Simulation summary

DFT-PBEsol gives Bi_Se in a sheet of ordered AlTe₀.₅Se₀.₅ (1 in 9) (remark: doubtful) an ionization energy of 5.15 eV.
MACE-MPA-0 (machine-learned potential) gives Mo_Nb⁰ in NbWMo in P3m1, trigonal (27-atom cell, from the pure elements) a formation energy of -0.05 eV.
PBE0@PBE predicts that a HfSnS₄(110) slab in Imma, orthorhombic (10.4 Å film) has an electron affinity of 4.52 eV.
DFT-PBEsol predicts that a ζ-Nb₄C₃(112̄0) slab (4.7 Å film) has a density of states within about 0.2 eV of the Fermi level of 0.805 states/eV per atom.
PW91 predicts that Si_Ga in AuGa in Pnma, orthorhombic (6.25% Si) (remark: doubtful: the k-mesh, or the interpolation on it, may be too coarse) has a density of states within about 0.4 eV of the Fermi level of 0.302 states/eV per atom.
DFT-PBE predicts that ordered Cd₀.₅Hg₀.₅Se in Pmn2₁, orthorhombic has a formation energy of -0.41 eV/atom.
DFT-PBE predicts that the (110) surface of LiGaS2 in I-42d (10.0 Å film) has a surface energy of 0.49 J/m2.
PBE+D3(BJ) predicts that Pb_In in InS (indium monosulfide) in P6₃/mmc, hexagonal (1 in 16) has a lattice constant a of 3.892 Å, a lattice constant c of 16.22 Å, a mean distance from the doped site to its 4 nearest neighbours of 2.768 Å and a change in volume per atom of 1.417 %.
DFT-HSE06 gives a CuPt-ordered In₀.₅Ga₀.₅Sb(112̄0) slab (9.1 Å film) an ionization energy of 4.94 eV.
DFT-r2SCAN gives Bi_As in Ag₃AsS₄ (silver thioarsenate) in P4̄3m, cubic (1 in 4) a substitution energy of 0.35 eV.
DFT-PBEsol gives Te_I in KIF₄ (potassium tetrafluoroiodate) in Fmmm, orthorhombic (1 in 4) a computed gap between filled and empty levels of 0.996 eV.
DFT-r2SCAN predicts that a ScCoSi(010) slab in Pnma, orthorhombic (8.0 Å film) has a work function of 4.12 eV.